DFT results

Within GGA-PBE, Cd substituting for Ga in Sc2InGaO6 (R3) (1 in 4) is found to have a total spin moment m$_s$ of the cell of 1 μB and a largest single-site spin moment (m$_{max}$) of 0.118 μB.
Within PBE+D3(BJ), a sheet of 2H-TaS2 (P63/mmc) (3 layers) is found to have a ⟨d$_{NN}$⟩ of 2.468 Å, a vertical distance between the top and bottom atoms of 15.19 Å and an average interlayer distance d of 6.025 Å.
The (110) facet of CrTi$_3$ZrN$_5$ (#107) (t$_{film}$ = 8.6 Å) was studied in GGA-PBEsol, where its density of states within about 0.2 eV of the Fermi energy equals 0.383 states/eV per atom, its spin polarization around the Fermi energy equals -5.90 % and its largest single-site spin moment (m$_{max}$) equals 2.411 μB.
Within r²SCAN, the neutral point defect $\mathrm{Va_{N}}$ (next to 1 Al, 1 Mo and 4 W) in W$_3$AlMo$_2$N$_6$ (#8) (36 atoms per supercell) is found to have a density of states within about 0.4 eV of the Fermi energy of 0.324 states/eV per atom.